Simulation summary

The (100) surface plane of Pb2SSe (P4/nmm, No. 129) (8.6 Å thin film) was studied in PET-OMat-S (machine-learned potential), where its E_surf equals 0.22 J m⁻².
The (100) surface plane of intermetallic SrAg2Sn2 (I4/mmm, No. 139) (6.9 Å thin film) was studied in PBE, where its E_surf equals 0.68 J m⁻².
The (10-11) surface of AlB2-type ScB2 (P6/mmm) (10.7 Å film) was studied in MACE-MPA-0 (machine-learned potential), where its E_surf equals 2.38 J m⁻².
The (11-20) surface of CaAlAs (P3m1) (7.9 Å film) was studied in LDA (remark: doubtful: it includes the strain energy of another functional's geometry), where its E_surf equals 0.83 J m⁻².
Within PBE, the (100) surface plane of Zr2Ti3N5 (zirconium titanium nitride) (C2/m, No. 12) (18.0 Å thin film) is found to have an E_surf of 2.55 J m⁻².
The (010) surface plane of HfTiN (hafnium titanium nitride) (Cmmm, No. 65) (15.0 Å thin film) was studied in PBEsol, where its E_surf equals 2.84 J m⁻².
Within PBEsol, the (101) surface plane of tetragonal BaZn2As2 (11.7 Å thin film) is found to have an E_surf of 0.64 J m⁻².
Within PW91, the (100) surface plane of intermetallic Sc2Ni2Sn (P4/mbm, No. 127) (3.6 Å thin film) (remark: doubtful: it includes the strain energy of another functional's geometry) is found to have an E_surf of 1.60 J m⁻².